{"compound": "zinc-blende InP", "space_group": "F-43m", "system": "Bi on P's site", "method": "DD-RSH-CAM", "most positive thermodynamically stable charge state [e]": 1, "lowest value of q among the stable charge states [e]": 0.00}
{"compound": "GaAl7N8", "space_group": "#8", "system": "interstitial Si atom (Si_i), an ordered alloy", "method": "r²SCAN with HSE06 band edges", "remark": "a lower state may be missing", "most positive thermodynamically stable charge state [e]": 4, "lowest value of q among the stable charge states [e]": -2}
{"compound": "silicon carbodiimide nitride", "space_group": "#41", "system": "S replacing N (SN), on the 8b site with 1 C neighbours at a mean 1.21 Å", "method": "HSE06", "remark": "this method missed its lab check", "most positive thermodynamically stable charge state [e]": 1, "lowest value of q among the stable charge states [e]": -1}
{"compound": "monoclinic ZrO2", "space_group": "P21/c", "system": "Ta on Zr's site", "method": "DD-RSH-CAM", "remark": "a lower state may be missing; a further charge may be stable; this method missed its lab check", "most positive thermodynamically stable charge state [e]": 1, "lowest value of q among the stable charge states [e]": -1}